Simulation summary

DFT (PBE) gives MgZn5O6 (space group P3m1) (+1.6% biaxial strain in the (10-10) plane) an elastic strain energy of 3.396 meV atom⁻¹ and a direction-averaged in-plane stress σ<sub>ip</sub> (positive for tension) of 2.881 GPa.
vdW-DF-cx gives a sheet of W<sub>2</sub>S<sub>3</sub>Se (+1% uniaxial strain along a shortest lattice vector) an elastic strain energy of 1.195 meV atom⁻¹ and a 2D uniaxial stress σ (positive in tension) of 1.375 N/m.
PET-OMAD-S (machine-learned potential) gives monoclinic W<sub>7</sub>Mo intermetallic (space group C2/m, No. 12) (+0.5% biaxial strain in the (001) plane) an elastic strain energy of 1.100 meV atom⁻¹ and a direction-averaged in-plane stress σ<sub>ip</sub> (positive for tension) of 2.243 GPa.
DFT (PBEsol) predicts that trigonal Al<sub>6</sub>P<sub>5</sub>N (space group P31m, No. 157) (-1.2% biaxial strain in the (0001) plane) has an elastic strain energy of 3.650 meV atom⁻¹ and a direction-averaged in-plane stress σ<sub>ip</sub> (positive for tension) of -2.671 GPa.
PET-MAD-S 1.6 (machine-learned potential) predicts that rhombohedral GeSi<sub>3</sub> (space group R3m, No. 160) (+1.5% biaxial strain in the (0001) plane) has an elastic strain energy of 5.312 meV atom⁻¹ and a direction-averaged in-plane stress σ<sub>ip</sub> (positive for tension) of 2.699 GPa.
PET-MAD-S 1.6 (machine-learned potential) predicts that orthorhombic sodium lanthanum zirconium oxide (NaLaZr<sub>2</sub>O<sub>6</sub>) (space group Imm2, No. 44) (+2% uniaxial strain along [010]) has an elastic strain energy of 3.819 meV atom⁻¹ and a stress along the uniaxial loading direction (positive for tension) of 4.458 GPa.
PET-OMat-S (machine-learned potential) predicts that marcasite-type OsSb<sub>2</sub> (+2% uniaxial strain along [100], other dimensions held) has an elastic strain energy of 6.320 meV atom⁻¹ and a stress along the uniaxial loading direction (positive for tension) of 4.544 GPa.
DFT-LDA predicts that monoclinic Ge<sub>6</sub>SeTe<sub>5</sub> (space group Cm, No. 8) (-1% biaxial strain in the (001) plane) has an elastic strain energy of 1.210 meV atom⁻¹ and a direction-averaged in-plane stress σ<sub>ip</sub> (positive for tension) of -0.755 GPa.
EAM (force field) predicts that orthorhombic AgAu<sub>2</sub> intermetallic (space group Immm, No. 71) (-3% biaxial strain in the (001) plane) has an elastic strain energy of 17.49 meV atom⁻¹ and a direction-averaged in-plane stress σ<sub>ip</sub> (positive for tension) of -5.336 GPa.
DFT (PBE) gives SrMgS2 (space group R-3m) (+2% uniaxial strain along [11-20]) an elastic strain energy of 1.971 meV atom⁻¹ and a stress along the uniaxial loading direction (positive for tension) of 1.436 GPa.
PBE+D3(BJ) gives rhombohedral Zr<sub>4</sub>LiN<sub>4</sub>Cl<sub>4</sub> (space group R-3m, No. 166) (-0.75% biaxial strain in the (0001) plane) an elastic strain energy of 1.637 meV atom⁻¹ and a direction-averaged in-plane stress σ<sub>ip</sub> (positive for tension) of -1.999 GPa.
SevenNet-0 (machine-learned potential) gives a sheet of GeBiInTe4 (-1.2% uniaxial strain along a shortest lattice vector) (remark: doubtful: the cells may differ in a second way, such as a distortion that only some of them made, so their differences needn't come from the stated change) an elastic strain energy of -1.611 meV atom⁻¹ and a 2D uniaxial stress σ (positive in tension) of 0.123 N/m.
PET-OMat-S (machine-learned potential) predicts that orthorhombic indium aluminum nitride (In<sub>2</sub>AlN<sub>3</sub>) (space group Cmc2<sub>1</sub>, No. 36) (-1.6% biaxial strain in the (100) plane) has an elastic strain energy of 5.849 meV atom⁻¹ and a direction-averaged in-plane stress σ<sub>ip</sub> (positive for tension) of -4.199 GPa.
DFT (PBEsol) gives SrTiO3 (space group Amm2) (-2% biaxial strain in the (010) plane) (remark: doubtful) an elastic strain energy of 11.96 meV atom⁻¹ and a direction-averaged in-plane stress σ<sub>ip</sub> (positive for tension) of -8.342 GPa.
PET-OMat-S (machine-learned potential) predicts that zinc-blende AlP (space group F-43m) (-1.5% uniaxial strain along [110]) has an elastic strain energy of 1.958 meV atom⁻¹ and a stress along the uniaxial loading direction (positive for tension) of -1.972 GPa.
PET-OMat-S (machine-learned potential) gives Fe4Co2PtNi (space group C2/m) (+1% biaxial strain in the (001) plane) an elastic strain energy of 2.439 meV atom⁻¹ and a direction-averaged in-plane stress σ<sub>ip</sub> (positive for tension) of 3.130 GPa.
MACE-MPA-0 (machine-learned potential) predicts that monoclinic CrVB<sub>7</sub>C (space group Pm, No. 6) (+0.75% biaxial strain in the (001) plane) has an elastic strain energy of 1.485 meV atom⁻¹ and a direction-averaged in-plane stress σ<sub>ip</sub> (positive for tension) of 4.128 GPa.
PET-OMat-S (machine-learned potential) predicts that monoclinic SnZnCu<sub>2</sub>SSe<sub>3</sub> (space group Cm, No. 8) (+2% biaxial strain in the (001) plane) has an elastic strain energy of 3.867 meV atom⁻¹ and a direction-averaged in-plane stress σ<sub>ip</sub> (positive for tension) of 1.308 GPa.
MACE-MPA-0 (machine-learned potential) gives heazlewoodite (Ni<sub>3</sub>S<sub>2</sub>) (-1.5% biaxial strain in the (0001) plane) an elastic strain energy of 4.135 meV atom⁻¹ and a direction-averaged in-plane stress σ<sub>ip</sub> (positive for tension) of -3.384 GPa.
DFT-LDA gives Ag2In2SSe3 (space group C2) (-2.25% uniaxial strain along [100]) an elastic strain energy of 1.435 meV atom⁻¹ and a stress along the uniaxial loading direction (positive for tension) of -0.761 GPa.
MACE-MPA-0 (machine-learned potential) predicts that orthorhombic Fe<sub>2</sub>Pt<sub>3</sub>PdNi<sub>2</sub> intermetallic (space group Pmm2, No. 25) (-0.8% uniaxial strain along [001]) has an elastic strain energy of 0.457 meV atom⁻¹ and a stress along the uniaxial loading direction (positive for tension) of -1.314 GPa.
PET-OMat-S (machine-learned potential) predicts that rhombohedral InBP<sub>2</sub> (space group R3m, No. 160) (+3% biaxial strain in the (10-10) plane) has an elastic strain energy of 16.97 meV atom⁻¹ and a direction-averaged in-plane stress σ<sub>ip</sub> (positive for tension) of 4.812 GPa.
PBE+D3(BJ) gives Mo2S2SeTe (space group P3m1) (+2.4% biaxial strain in the (0001) plane, other dimensions held) an elastic strain energy of 15.05 meV atom⁻¹ and a direction-averaged in-plane stress σ<sub>ip</sub> (positive for tension) of 5.008 GPa.
PET-OMat-S+D3(BJ) (machine-learned potential) predicts that monoclinic hafnium zirconium titanium sulfide (Hf<sub>2</sub>ZrTiS<sub>8</sub>) (space group P2/m, No. 10) (+3% uniaxial strain along [010]) has an elastic strain energy of 7.204 meV atom⁻¹ and a stress along the uniaxial loading direction (positive for tension) of 3.643 GPa.